Simulation summary

Calculations on electron-induced dipolar dissociation (DD) of an isolated NCl molecule into N⁺ and Cl⁻ with CCSD(T)//ωB97X-D3(BJ) (remark: not checked against measurements) yield a thermodynamic threshold (T = 0 K) of 13.59 eV.
Calculations on the gas-phase dissociative electron attachment e⁻ + Al(nBu)Cl2 → Al(nBu)Cl + Cl⁻ with CCSD(T)//ωB97X-D3(BJ) (remark: not checked against measurements) yield a thermodynamic threshold (T = 0 K) of 1.61 eV.
Calculations on the gas-phase reaction e + FeOF2 → FeF2 + O⁺ + 2e with ωB97M-V//ωB97X-D3(BJ) (remark: not checked against measurements; the double hybrid and the other functionals disagree) yield a thermodynamic threshold (T = 0 K) of 15.64 eV.
Calculations on the gas-phase reaction e + MoCl5(NH2) → MoCl4(NH2) + Cl⁺ + 2e with ωB97M-V//ωB97X-D3(BJ) (remark: not checked against measurements) yield a thermodynamic threshold (T = 0 K) of 13.86 eV.
Calculations on the gas-phase dissociative ionization e⁻ + ZrF4(thf) → ZrF4⁺ + THF + 2 e⁻ (thf: tetrahydrofuran) with ωB97M-V//ωB97X-D3(BJ) (remark: not checked against measurements) yield a thermodynamic threshold (T = 0 K) of 14.81 eV.
Calculations on the dissociative attachment process e + (CF3)2C=CH2 → H⁻ + (CF3)2CCH in the gas phase (parent molecule: hexafluoroisobutene) with B2GP-PLYP-D3(BJ)//ωB97X-D3(BJ) (remark: not checked against measurements) yield a thermodynamic threshold (T = 0 K) of 4.31 eV.
Calculations on the ionizing electron–Co(SiCl3)(CO)4 collision in the gas phase that yields the Co(CO)4 cation, a neutral SiCl3 fragment and 2 free electrons with ωB97M-V//ωB97X-D3(BJ) (remark: not checked against measurements; the double hybrid and the other functionals disagree; a ground state's spin is unsure) yield a thermodynamic threshold (T = 0 K) of 9.57 eV.
With B2GP-PLYP-D3(BJ)//ωB97X-D3(BJ), we obtain for dissociative electron ionisation of an isolated GeF(OH)3 molecule into Ge(OH)3⁺, atomic fluorine and 2 outgoing electrons (remark: not checked against measurements) a thermodynamic threshold (T = 0 K) of 13.12 eV.